DFT results

compound  symmetry  system  theory  computed LDA band gap [eV]  lab value
BiCo2Hf  Fm-3m  compare: mixture  LDA  0.00  -
orthorhombic Co2Si  -  compare: mixture  LDA  0.00  band gap 0 eV (metallic, no gap)
bridgmanite (MgSiO3)  Pnma  compare: structure  LDA  6.26  MgSiO3 (enstatite, Pbca): band gap 8.8 eV (300 K, normal-incidence specular reflectance)
ordered ThTe0.5S0.5  P6_3/mmc  compare: mixture  LDA  0.00  -